First-principles data

According to DFT-LDA, a neutral Si monovacancy (V_{Si}) in Y3PdZn3Si2 (P31m) (27-atom host supercell) has an electronic DOS in a window of about ±0.4 eV centered on the Fermi energy of 0.492 states/eV per atom.
At the DFT (PBEsol) level, a Ta atom occupying a vanadium lattice site (Ta_{V}) (site 2 of 2) in V4InC2Sb (P-6m2) (1 of 16 replaced) shows an electronic DOS in a window of about ±0.4 eV centered on the Fermi energy of 0.763 states/eV per atom.
At the MGGAC level, V5Au (Cmmm) shows an electronic DOS in a window of about ±0.4 eV centered on the Fermi energy of 0.957 states/eV per atom.
At the HSE06 hybrid DFT level, an Al atom occupying a Mg lattice site (Al_{Mg}) in Mg3Zr4 (P63/m) (1 of 12 replaced) shows an electronic DOS in a window of about ±0.4 eV centered on the Fermi energy of 0.591 states/eV per atom.
According to HSE06 hybrid DFT, a neutral Ta monovacancy (V_{Ta}) (next to 4 Ru and 10 Ta) in Ta2Ru (Cmcm) (36-atom host supercell) has an electronic DOS in a window of about ±0.4 eV centered on the Fermi energy of 0.475 states/eV per atom.
According to r2SCAN meta-GGA, Ni2Cu4SnSb7 (Pm) has an electronic DOS in a window of about ±0.4 eV centered on the Fermi energy of 0.411 states/eV per atom.
At the r2SCAN-L level, a Ta atom occupying a Ti lattice site (Ta_{Ti}) in TiPtCu4 (F-43m) (1 of 4 replaced) shows an electronic DOS in a window of about ±0.4 eV centered on the Fermi energy of 0.481 states/eV per atom.
According to HSE06 hybrid DFT, a neutral Pt-on-Cu antisite in Mg4PtCu (I422) (48-atom cell) has an electronic DOS in a window of about ±0.4 eV centered on the Fermi energy of 0.333 states/eV per atom.
At the DFT (PBEsol) level, a neutral Rh-on-Mo antisite (site 3 of 3) in Mo3Rh5 (Amm2) (32-atom cell) shows an electronic DOS in a window of about ±0.4 eV centered on the Fermi energy of 0.808 states/eV per atom.
At the vdW-DF2 level, LaYAuZn (P4mm) shows an electronic DOS in a window of about ±0.4 eV centered on the Fermi energy of 0.926 states/eV per atom.
According to SCAN+rVV10, a neutral Zr monovacancy (V_{Zr}) (site 2 of 2) in Zr2Ti2CrN5 (R3m) (40-atom host supercell) has an electronic DOS in a window of about ±0.4 eV centered on the Fermi energy of 0.294 states/eV per atom, a spin polarisation in the vicinity of the Fermi level of -6.00 % and a largest single-site spin moment (m_max) of 2.690 Bohr magnetons.
At the MGGAC level, neutral interstitial N (N_{i}) in TaWN (P3m1) (27-atom host supercell) shows an electronic DOS in a window of about ±0.4 eV centered on the Fermi energy of 0.562 states/eV per atom.